First-principles data

monoclinic barium yttrium bismuth oxide (Ba2YBiO6) [C2/m, #12], (112) face / r2SCAN / E_surf: 1.15 J/m^2
trigonal Al3Y3La3LiSe14(20-21) [P3, #143] / r2SCAN+rVV10 / E_surf: 0.72 J/m^2
KZnInSbAs [Pnma], (010) surface / r2SCAN+rVV10 / E_surf: 0.52 J/m^2
tetragonal zinc arsenide (ZnAs2) [P4_12_12, #92], (001) face / r2SCAN+rVV10 / E_surf: 0.58 J/m^2
hexagonal Ta2CuZn3 intermetallic [P6_3/mmc, #194], (20-21) face / r2SCAN / E_surf: 2.09 J/m^2
orthorhombic BaMgAg4 intermetallic [Cmmm, #65], (100) face / r2SCAN / E_surf: 0.68 J/m^2
Na2MgSiS4 [I-42m], (100) surface / r2SCAN+rVV10 / E_surf: 0.37 J/m^2
monoclinic Cs6SBr(130) [C2/m, #12] / r2SCAN+rVV10 / E_surf: 0.14 J/m^2
tetragonal scandium nickel tin telluride (Sc2Ni2SnTe) [P-4m2, #115], (001) face, no spin / r2SCAN+rVV10 (remark: may be polar) / E_surf: 1.61 J/m^2
orthorhombic magnesium hafnium boride (MgHf3B8) [Pmmm, #47], (011) face / r2SCAN / E_surf: 2.69 J/m^2
CuAu-I AlInAs2(110) / r2SCAN+rVV10 / E_surf: 1.06 J/m^2
trigonal potassium calcium copper antimonide (KCaCu2Sb2) [P-3m1, #164], (0001) face / r2SCAN+rVV10 / E_surf: 0.55 J/m^2